Computed values

## MgAl2O4 with an amorphous structure, one H2O molecule, energetically preferred site in one glass model, centered 1.96 Å from the nearest atom of the unperturbed network, closest approach H–O at 1.49 Å, guest at rest
r2SCAN+rVV10 results
remark: a learned potential made the glass; for the intact gas, which may also react with the glass
harmonic wavenumber ν̃ of the highest-frequency guest mode in a rigid glass matrix: 3640 cm⁻¹
harmonic vibrational frequency of the guest's 2nd highest mode with the glass atoms frozen: 2890 cm⁻¹
guest harm. vib. freq. (3rd highest, glass fixed): 1600 cm⁻¹
rigid-host harmonic frequency ω of guest mode 4 (in descending order of frequency): 940 cm⁻¹
rigid-host harmonic frequency ω of guest mode 5 (in descending order of frequency): 800 cm⁻¹
rigid-host harmonic frequency ω of guest mode 6 (in descending order of frequency): 610 cm⁻¹